Computed values

tetragonal Rb₂NaNbTe₄ [#121]
functional: r²SCAN
r²SCAN bandgap excluding SOC: 1.18 eV

orthorhombic Rb₂CoO₄ [#62]
functional: r²SCAN+U
average Bader volume per Rb atom: 24.9 Å³
average Bader volume per Co atom: 7.7 Å³
average Bader volume per O atom: 17.3 Å³

BaTi4Te8 [R-3m]
functional: r²SCAN+rVV10
modulus of rigidity: 16.1 GPa
Young's modulus of elasticity: 40.6 GPa
Poisson ratio: 0.26
crystal density: 5.16 g/cm³
bulk modulus under hydrostatic loading: 26.8 GPa
universal anisotropy factor AU: 1.5

hexagonal cesium trifluorozincate (CsZnF₃) [#194]
functional: r²SCAN shifted to the HSE06 gap
direct absorption onset at α = 1 μm⁻¹: 8.36 eV
calculated optical absorption onset relative to Eg: 1.08 eV
direct absorption onset at α = 10 μm⁻¹: 8.88 eV
direct-transition absorption coefficient α(589 nm): 0.00 per μm
theoretical maximum power conversion efficiency of a 0.5 μm thick solar cell from direct absorption: 0.0 %